{"formula": "SrTi(BO3)2", "sg": "R-3", "xc": "py-sc-fermi, on r2SCAN's energies with HSE06's band edges", "Fermi level relative to the VBM at 700 K [eV]": 1.82, "log10 of the free hole concentration in cm⁻³ at 700 K": 8.0}
{"formula": "SrZnB₂O₅", "sg": "No. 5", "xc": "py-sc-fermi, on r2SCAN's energies with HSE06's band edges", "remark": "or more", "Fermi level relative to the VBM at 700 K [eV]": 2.26}
{"formula": "monocalcium aluminate (CaAl₂O₄)", "sg": "No. 11", "xc": "py-sc-fermi, on r2SCAN's energies with HSE06's band edges", "Fermi level relative to the VBM at 700 K [eV]": 1.74, "log10 of the free hole concentration in cm⁻³ at 700 K": 8.2}
{"formula": "ordered Mg₀.₅Zn₀.₅S", "sg": "No. 115", "xc": "py-sc-fermi, on r2SCAN's energies with HSE06's band edges", "Fermi level relative to the VBM at 700 K [eV]": 1.42, "log10 of the free hole concentration in cm⁻³ at 700 K": 10.5}